With transition-state theory on RPBE with r²SCAN+rVV10's prefactor, we obtain for an isolated Ag adatom at a close-packed step edge of Ir(100) (remark: the same calculation in r2SCAN+rVV10 missed its lab check on barriers) an on-terrace surface-diffusion hopping rate per path at 25 °C of 1.1e+06 s⁻¹, an on-terrace surface-diffusion hopping rate per path at 100 °C of 2e+07 s⁻¹, an on-terrace surface-diffusion hopping rate per path at 250 °C of 5.7e+08 s⁻¹ and an on-terrace surface-diffusion hopping rate per path at 400 °C of 3.6e+09 s⁻¹.

With transition-state theory on r²SCAN+rVV10, we obtain for isolated Sb(ads) at step B (triangular microfacet) of Al(111) (remark: this method missed its lab check on barriers) an on-terrace surface-diffusion hopping rate per path at 25 °C of 9.7e+08 s⁻¹, an on-terrace surface-diffusion hopping rate per path at 100 °C of 4.5e+09 s⁻¹, an on-terrace surface-diffusion hopping rate per path at 250 °C of 2.6e+10 s⁻¹ and an on-terrace surface-diffusion hopping rate per path at 400 °C of 6.9e+10 s⁻¹.

Calculations on isolated Ru(ads) at step B (triangular microfacet) of Pd(111) with transition-state theory on PBEsol (remark: the same calculation in r2SCAN+rVV10 missed its lab check on barriers; the adatom is metastable, as it's lower once it enters or rearranges the surface; only a scale, as the barrier is under 3 kT) yield an on-terrace surface-diffusion hopping rate per path at 100 °C of 1.9e+11 s⁻¹, an on-terrace surface-diffusion hopping rate per path at 250 °C of 3.9e+11 s⁻¹ and an on-terrace surface-diffusion hopping rate per path at 400 °C of 5.9e+11 s⁻¹.